formula	symmetry	functional	remark	result
V$_{2}$AcLi$_{2}$O$_{6}$	P4/mmm, #123	r2SCAN	-	net spin moment 0.0 μ_B/atom
Fe$_{2}$Zn$_{3}$SiS$_{8}$	P2$_{1}$, #4	HSE06	-	theoretical band-gap energy 2.2 eV
CoSnO3	R3c	r2SCAN	-	largest atomic magnetic moment 2.50 μ_B; volume magnetization μ$_{0M}$ 0.00 T; lowest energy among non-FM spin configurations, referenced to FM -30 meV per magnetic atom
Hf$_{2}$NiSrO$_{6}$	P2$_{1}$2$_{1}$2$_{1}$, #19	r2SCAN+U	-	theoretical density 7.77 g cm⁻³; formation energy with respect to competing phases 65 meV/atom
Mn$_{3}$TiZrSi	P6$_{3}$mc, #186	r2SCAN	the magnetic order is undecided	net spin moment 0.2 μ_B/atom
Rh$_{2}$Y$_{3}$Ge	Pnma, #62	r2SCAN	-	theoretical density 6.72 g cm⁻³; formation energy with respect to competing phases 94 meV/atom; cohesive energy E$_{c}$ 5.36 eV/atom; density of states at the Fermi level 0.59 per eV per atom
V$_{7}$NbO$_{8}$	Cmm2, #35	HSE06	-	net spin moment 0.0 μ_B/atom
SnSi$_{6}$	P-3m1, #164	r2SCAN	-	formation energy from the elements 0.1 eV/atom
CrAlCoBSe$_{6}$	C2/m, #12	r2SCAN+rVV10	-	net spin moment 0.0 μ_B/atom
MgBaAsF	P4/nmm, #129	r2SCAN+rVV10	-	theoretical density 4.64 g cm⁻³; formation energy with respect to competing phases -39 meV/atom; cohesive energy E$_{c}$ 4.34 eV/atom
K10MgSc8GeS20	P2	HSE06	-	net spin moment 0.0 μ_B/atom
In$_{2}$YLa	Fm-3m, #225	r2SCAN	-	net spin moment 0.0 μ_B/atom